NbTi₄HfN₆ (Pm, monoclinic) was studied in r²SCAN+SOC, where its average DOS within approximately ±0.4 eV of the Fermi level equals 0.394 states/eV per atom.